Calculated properties

When Y on Ti's site in anatase TiO2 in I41/amd (charge -1, atom: Ti with 6 O at 1.91 to 2.00 Å, 3.1 Å from the defect) is calculated with PBEsol ΔSCF on r²SCAN geometries (remark: such values missed their lab check, which had only other elements), the ΔBE(Ti 2p) vs. defect-free bulk is -0.16 eV.